| crystal | symmetry | case | functional | remark | result |
|---|---|---|---|---|---|
| hexagonal GaSSeTl | P63mc, hexagonal | (0001) in-plane biaxial strain of +1.2% | PET-MAD-S 1.6+D3(BJ) (machine-learned potential) | - | lowest optical phonon frequency at Γ (imaginary shown as negative) 18.39 1/cm |
| monoclinic sodium ozonide | P21, monoclinic | +0.5% [001] uniaxial strain | HSE06 | doubtful: it relaxed to a cell whose proportions differ from the given one's by over 8% | theoretical band gap 0.00 eV |